crystal	symmetry	method	ΔH_mix relative to HgO (C2/c) and CdO (C2/c) [meV per atom]
Cd2HgO3	Cc	rev-vdW-DF2	22.42